| Crystal | Space group | System | Theory | Remark | Result | expt. |
|---|---|---|---|---|---|---|
| cubic CaTiO3 | Pm-3m | - | HSE | - | electronic permittivity 5.00; refractive index 2.24; birefringence 0.000; reflectance below the gap 0.146; electronic polarisability 7.80 Å³ per formula unit | CaTiO3 (perovskite, Pnma): electronic permittivity 6.3, refractive index 2.34 (at 589 nm), size of the birefringence 0.017 (at 589 nm) |
| antifluorite magnesium methanide | - | holes in the valence band | r2SCAN + spin-orbit coupling | The undoped crystal's own electrons and holes change the coefficient by 10 μV/K or more up to 10¹⁸ per cm³ at 900 K, and the second set's often at heavier doping and lower temperature too. Those values hang on the gap, and on giving electrons and holes the same relaxation time. r2SCAN usually makes a gap too narrow. HSE06 gives these bands a gap of 1.39 eV | Seebeck coefficient at 900 K (doping 1e+18 per cm³) 572 μV/K; Seebeck coefficient at 900 K (doping 1e+19 per cm³) 616 μV/K; Seebeck coefficient at 900 K (doping 1e+20 per cm³) 421 μV/K; Seebeck coefficient at 900 K (doping 1e+21 per cm³) 228 μV/K | - |
| Al2WO6 | P-31m | electrons | HSE06 + spin-orbit coupling | - | Seebeck coefficient at 300 K (doping 1e+18 per cm³) -726 μV/K; Seebeck coefficient at 300 K (doping 1e+19 per cm³) -527 μV/K; Seebeck coefficient at 300 K (doping 1e+20 per cm³) -331 μV/K; Seebeck coefficient at 300 K (doping 1e+21 per cm³) -150 μV/K | - |
| CuCrF6 | R-3 | - | r2SCAN+U and HSE06 | - | electronic permittivity 4.88; ionic permittivity 3.22; refractive index 2.21; birefringence 0.140; reflectance below the gap 0.142; electronic polarisability 11.9 Å³ per formula unit | - |
| K3SbO3 | P213 | at 300 K | r²SCAN | - | cubic forces at classical thermal displacements percent of harmonic 24; four phonon percent of heat carrying phonons scattering 22; tunnelling percent of conductivity 37 | - |
| rhombohedral erbium oxide fluoride | - | - | r²SCAN | - | highest phonon frequency 593 cm-1; highest longitudinal phonon frequency at gamma 593 cm-1; mean phonon frequency 297 cm-1; Debye temperature of the mean phonon frequency 570 K; widest phonon gap 0 cm-1; zero point energy 55.2 meV/atom | - |
| TiNiGe | Pnma | - | r²SCAN | - | mean phonon frequency 213 cm-1; Debye temperature of the mean phonon frequency 408 K; widest phonon gap 0 cm-1; zero point energy 39.6 meV/atom; isochoric specific heat at 298 K 0.380 J/(g K) | - |
| TlAsF6 (thallium(I) hexafluoroarsenate) | R-3 | holes in the valence band | HSE06 + spin-orbit coupling | - | Seebeck coefficient at 900 K (doping 1e+18 per cm³) 850 μV/K; Seebeck coefficient at 900 K (doping 1e+19 per cm³) 652 μV/K; Seebeck coefficient at 900 K (doping 1e+20 per cm³) 453 μV/K; Seebeck coefficient at 900 K (doping 1e+21 per cm³) 253 μV/K | - |